Computed values

Within PBEsol, tetragonal (P42/nmc) ZrO2 with Ca on 3.12% of the cation sites and compensating vacancies on 1.56% of the O sites (clamped to the polar phase's (001) plane at -1% biaxial strain, in its own lowest orientation, one quasi-random Zr31CaO63 cell) (remark: not checked against measurements) is found to have a shortest pseudocubic lattice parameter of 5.004 Å, a middle pseudocubic lattice parameter of 5.093 Å and a length of the longest pseudocubic cell edge of 5.206 Å.

Within r2SCAN+rVV10 on rev-vdW-DF2 geometries, an ordered monolayer of the phosphonic acid C6H7O3P (R-PO(OH)2 → RPO3H* + H*, R = phenyl, H* on a surface anion) on pristine Cu2O(111) (remark: this kind of calculation missed its lab check; a non-stoichiometric surface may be more stable; at one density or more, not every molecule is bonded to the surface; at one density or more, protons moved, so the layer isn't quite the equation's product; at one density or more, includes a rearrangement of the surface) is found to have a grafting density that minimizes the energy per molecule (candidates 3.23 and 4.84) of 3.23 molecules/nm².

Within ωB97X-D3(BJ), gaseous CoCl2(tmeda)⁺ (quintet, cation of: dichloro(tetramethylethylenediamine)cobalt) is found to have a net Hirshfeld charge on the Co atom of 0.42 e, a Hirshfeld charge on each Cl atom of -0.10 e, a Hirshfeld charge on the tetramethylethylenediamine ligand of 0.79 e, a Co Hirshfeld spin population of 2.95, a Hirshfeld spin on each Cl of 0.37 and a Hirshfeld spin population on the tetramethylethylenediamine ligand of 0.32.

interstitial C at the asymmetric 33.6° grain boundary (-2 -13 5)/(-3 -3 2) (Σ33) in bcc Mo (site ranked 2 of 76 from the most stable by a learned potential, 0.72 solute atoms per nm²) was studied in LAK + Landauer transport (remark: the same calculation in r2SCAN missed its lab check on pure metals' clean boundaries), where its solute-induced increase in specific grain boundary resistance equals 0.028 fΩ m², its RA equals 0.914 fΩ m², its ⟨R⟩ for electrons impinging from the (-2 -13 5) grain equals 52.0 %, its ⟨R⟩ for electrons impinging from the (-3 -3 2) grain equals 51.5 % and its specific Landauer conductance (per unit area) equals 0.5660 ×10¹⁵ S/m².

Within ωB97M-V//ωB97X-D3(BJ), the reaction AlCl2(NiPr2)⁺(g) → AlCl(NiPr2)(g) + Cl⁺(g) (remark: not checked against measurements) is found to have an energy of dissociation at 0 K of 10.37 eV.

An O atom (neighbours Zn at 2.03 Å (which has 3 O), In at 2.11 Å (4 O), In at 2.19 Å (6 O), In at 2.25 Å (6 O); 2.56 Å from the defect) at interstitial H (charge -1; as H on metal; nearest metals Zn at 1.7 Å, In at 2.0 Å, Zn at 2.5 Å, Ga at 3.1 Å and Zn at 3.1 Å) in amorphous In-Ga-Zn oxide (In:Ga:Zn = 1:1:2) was studied in r2SCAN (remark: not checked against measurements; a learned potential made the glass; usually not the lowest form at this charge; without the cell's charged background, about 0.2 eV higher per unit of positive charge; with the core hole its sign may differ), where its initial-state contribution to the O 1s binding energy shift from the average over O atoms in the defect-free film equals -0.04 eV and its O 1s BE shift (initial state only, same atom, defective minus pristine) equals -0.64 eV.

the technetium–mercury neutral-atom pair in isolation (lowest state found, E(AB) − E(A) − E(B)) was studied in scalar-relativistic ωB97M-V (remark: not checked against measurements), where its interatomic potential at 0.9 Å equals 441.8 eV, its interatomic potential at 1 Å equals 273.9 eV, its interatomic potential at 1.1 Å equals 174.3 eV, its interatomic potential at 1.2 Å equals 113.5 eV, its interatomic potential at 1.3 Å equals 75.38 eV and its interatomic potential at 1.4 Å equals 50.87 eV.

the aqueous cleavage of the Zn-O bond of Zn(OH)(H2O)2-OGa(OH)2(H2O) (a cluster model of an oxide of In, Ga, Zn or Sn, such as IGZO or ITO) by oxalic acid (with 3 extra explicit water molecules and 1 M etchant, route where the new group first attaches to the metal) was studied in B3LYP-D4/C-PCM (remark: this method missed its lab check; the metal has fewer neighbors than in many solids, so may react far more easily than its film; the metal may hold too few waters; ωB97M-V's barriers on metals are below measured ones; forms with a further bridge, which can be much lower, were left out), where its Gibbs free energy increase at 25 °C between the two points that define the ωB97M-V barrier equals 27.4 kJ mol⁻¹.

The reaction O-H* + Hf(NMe2)4 → O-Hf(NMe2)3* + HNMe2 (Hf(NMe2)4 = tetrakis(dimethylamido)hafnium) at a full inhibitor layer of aniline (bound by aniline + OH* → C6H6N* + H2O; 2.3 per nm²), less one molecule per cell, on hydroxylated m-ZrO2(-111), bridging OH coverage 4.5 nm⁻² (lateral cell area 1.33 nm², under 10 Pa of gas) was studied in transition-state theory on rev-vdW-DF2//r2SCAN+rVV10 (remark: not checked against measurements; other bonds change too; with estimated vibrations), where its log10 of the reaction probability at 250 °C equals 0.0.

A Ga self-interstitial in monoclinic Ga2O3 (charge +1, atom: O with 4 Ga at 1.93 to 2.12 Å, 2.0 Å from the defect) was studied in PBEsol ΔSCF on r2SCAN geometries (remark: such values missed their lab check), where its O 1s XPS chemical shift vs. the equivalent site in the defect-free crystal equals 0.86 eV and its O 1s core-level binding energy shift relative to the average over O sites in the perfect crystal equals 0.64 eV.

A Cl atom (bonded to Mo) of intact adsorbed MoO2Cl2 on amorphous InGaZnO4 with a surface OH density of 6.9 nm⁻² (θ = 0.86 nm⁻²) was studied in HSE06 ΔSCF on r2SCAN+rVV10 geometries (remark: its lab check passed, but had no case like this; one small patch, and a learned potential made the glass; the surface is metastable, as it has a lower form; partly dissociated, with a bond stretched by over 18%; at best metastable, as a reacted form is lower; a bond of the surface opens), where its Cl 2p3/2 core ionization energy (relative to the vacuum level of the surface with no adsorbate, calibrated using one experimental peak) equals 203.62 eV.

CHCH2OH* dissociation to CCH2OH* + H* at the (0001) surface of ruthenium was studied in rev-vdW-DF2 (remark: not checked against measurements), where its reaction energy with each species adsorbed separately equals -0.48 eV.

one Au atom on free-standing monolayer h-BN with a 21.8° tilt boundary of pentagons and heptagons, with B-B bonds was studied in r2SCAN+rVV10 (remark: this method missed its lab check), where its binding energy at the global-minimum site with respect to the free atom, positive if bound equals 1.47 eV, its penetration transition-state energy vs. free atom equals 3.11 eV, its energy relative to bulk Au at its deepest site equals 2.35 eV, its formation energy of the pass-through transition state, referenced to bulk Au equals 6.93 eV, its energy change from an adatom on the pristine sheet to the most stable site equals -0.92 eV and its energy change from an adatom on the pristine sheet to the transition state for crossing the sheet equals 3.66 eV.

Within HSE06, wurtzite-structure Al0.75Sc0.25N with 8.33% of its cation sites occupied by Lu (stress-free, Al32Sc12Lu4N48 SQS supercell, one configuration, monodomain) (remark: not checked against measurements) is found to have a piezoelectric coefficient e33 of 2.42 C m⁻², a piezoelectric coefficient e31 of -0.73 C m⁻², a piezoelectric coefficient e15 of -0.26 C m⁻² and an e31,eff of a substrate-clamped thin film of -2.16 C m⁻².

Within rev-vdW-DF2, Mo on S's site beside a vacancy of S across the layer in free-standing monolayer 2H-MoS2 (remark: not checked against measurements) is found to have an Eb (neutral pair from neutral constituents, energy cost of separating the pair) of 0.19 eV.

Within PBEsol on rescaled r2SCAN geometries, a free-standing (010) slab, 1.34 nm thick, of orthorhombic NiSi (nickel silicide) (#62) (8 monolayers) is found to have a Fermi-level DOS per atom of 0.331 states/(eV atom).

Within ωB97M-V//r2SCAN+rVV10, the reaction O-[C3H9Si]* + Hf(NMe2)4 → O-Hf(NMe2)3* + [C3H9Si]NMe2 (Hf(NMe2)4 = tetrakis(dimethylamido)hafnium) at a full inhibitor layer of hexamethyldisilazane (bound by SiMe3(NHSiMe3) + H* → SiC3H9* + SiC3H11N; 2.5 per nm²), less one molecule per cell, on OH-terminated amorphous HfO2 (6.7 OH nm⁻²) (in-plane cell area 1.19 nm²) (remark: not checked against measurements; from a constrained structure, not a true saddle; one patch of a glass that a learned potential made; other bonds change too) is found to have a transition-state energy relative to the separated reactants of -0.36 eV and a reaction barrier from the adsorbed state of 0.78 eV.

gaseous Pt(OH) (name: hydroxoplatinum) was studied in ωB97M-V//ωB97X-D3(BJ), where its ground-state multiplicity equals 2.

Within r2SCAN, cleavage through a sheet of interstitial H in the (111) plane of Cu (Fm-3m) (18.09 H per nm² or 1 per primitive cell of the plane, neutral cell, cut between atomic planes 2.06 Å apart) is found to have a decohesion energy without relaxation at a separation of 0.25 Å beyond the equilibrium interplanar spacing of 0.190 J/m2, a decohesion energy without relaxation at a separation of 0.45 Å beyond the equilibrium interplanar spacing of 0.486 J/m2, a decohesion energy without relaxation at a separation of 0.51 Å beyond the equilibrium interplanar spacing of 0.582 J/m2, a decohesion energy without relaxation at a separation of 0.65 Å beyond the equilibrium interplanar spacing of 0.802 J/m2, a decohesion energy without relaxation at a separation of 0.9 Å beyond the equilibrium interplanar spacing of 1.155 J/m2 and a decohesion energy without relaxation at a separation of 1.4 Å beyond the equilibrium interplanar spacing of 1.630 J/m2.

Within HSE06, an O self-interstitial in MgO (magnesium oxide) (charge +1, spin 1/2, about C2h symmetry, nucleus: Mg with 6 O at 1.97 to 2.12 Å, 2.12 Å from the atom with the most spin, mean of 2 alike) (remark: the isotropic part lacks core polarization) is found to have a ²⁵Mg A-tensor eigenvalue closest to zero of 0.27 MHz, a magnesium-25 hyperfine interaction along the principal axis of second-strongest coupling of 1.69 MHz and a largest-magnitude principal value of the ²⁵Mg hyperfine tensor of 1.72 MHz.

Within harmonic transition-state theory on RPBE//rev-vdW-DF2, the Cl-loss step SiCl2* → SiCl* + Cl* on the ScSi(010) slab (Sc/Si-terminated, bulk cell edges c < a < b) (remark: the barrier may be far too high, as the path may not begin at the reactant's lowest pose; only an estimate, as no saddle converged) is found to have a log10 kf(200 °C) in s⁻¹ of 8.5, a log10 kf(300 °C) in s⁻¹ of 9.2, a log10 kf(400 °C) in s⁻¹ of 9.8 and a log₁₀ of the surface reaction probability per collision from the gas phase at 300 °C of 0.0.

Within ωB97M-V without VV10//ωB97X-D3(BJ), gaseous RhMeF (name: fluoro(methyl)rhodium) is found to have a permanent dipole moment (PDM) of 4.02 D.

one excess Cu atom in hydrogenated a-Si with 10% H (in charge state +1, mean value across supercells) was studied in r2SCAN (remark: not checked against measurements; a learned potential made the glass), where its barrier for 10 Å migration out of its deepest site equals 1.14 eV.

Within RPBE + defect scattering theory, a Zr self-interstitial in cubic Zr-Al compound Zr3Al (#221) (remark: not checked against measurements; a host atom left its site as it relaxed) is found to have a dρ_0/dc (c → 0) of 63.0 μΩ cm per at.%.

an extra In atom in porous organosilicate glass (SiCOH) with two methyl groups to three Si (charge +1, mean over cells) was studied in HSE06 on r2SCAN geometries (remark: not checked against measurements; the glass is a bond-switching model), where its barrier for 10 Å migration out of its deepest site equals 0.36 eV.

Within HSE06-D3(BJ)//r2SCAN+rVV10, MoO2Cl2 adsorbed on amorphous TiO2 with 4.1 OH per nm² (1.46 nm² cell) (remark: not checked against measurements; one patch of a glass that a learned potential made) is found to have an adsorption energy for molecular (undissociated) adsorption, negative if favorable of -1.43 eV.

antipolar orthorhombic (Pbca) ZrO2 with Zn on 6.25% of the cation sites and compensating vacancies on 3.12% of the O sites (stress-free, one quasi-random Zr30Zn2O62 cell) was studied in r2SCAN+rVV10 (remark: not checked against measurements), where its total energy relative to the ferroelectric orthorhombic phase (Pca21) equals -8.5 meV per formula unit.

the gas-phase dissociative electron attachment e⁻ + Nb(NtBu)(OH)2 → Nb(NtBu)(OH)⁻ + OH was studied in PBE0-D3(BJ)//ωB97X-D3(BJ) (remark: not checked against measurements; a ground state's spin is unsure), where its thermochemical reaction threshold ΔE(0 K) equals 4.34 eV.

gaseous IrMeCl3⁺ (singlet, cation of: trichloro(methyl)iridium) was studied in ωB97X-D3(BJ), where its zero-point energy correction equals 1.124 eV, its lowest harmonic vibrational frequency equals 84 cm-1 and its largest harmonic wavenumber equals 3196 cm-1.

Within HSE06 + one-dimensional multiphonon theory, Al on Si's site next to Au on Si's site in diamond cubic Si (Fd-3m) (net spin 2 μB at charge 0 and 1 μB at charge -1) (remark: the spin is unsure; from an extrapolated curve; other routes probably dominate; such values missed their lab check badly, and real capture can be far faster) is found to have a σp (direct multiphonon, 150 K, q = -1) of 9.4e-21 cm², a σp (direct multiphonon, 450 K, q = -1) of 7.5e-17 cm², a hole capture coefficient Cp at 300 K by direct multiphonon capture, initial charge state -1 of 5.9e-11 cm³/s and an activation energy of the hole capture cross section near 300 K for charge state -1 of 0.21 eV.

A Ga atom occupying a Si lattice site in 4H-CSi (#186) (4H, charge state 0, S = 1/2, Si(h) site, approx. C1 symmetry) was studied in DD-PBE0 on HSE06 geometries, where its total spin population on the C atoms equals 0.93 electrons, its total spin population on the Ga atoms equals 0.03 electrons and its total spin population on the Si atoms equals 0.04 electrons.

Within LC-ωPBE, a dangling bond on a Ga atom back-bonded to two As and one O, near the interface between Al2O3 and GaAs(001) terminated by Ga (0.5 Å into the GaAs from interface 2, the lower cation-terminated (001) face of GaAs against Al2O3, total charge 0, reaction: Ga• + NH3 → Ga-NH2 + H) (remark: one path at one site in one model; the released atom ends up bonded, not free; not checked against measurements) is found to have a backward barrier of 0.66 eV.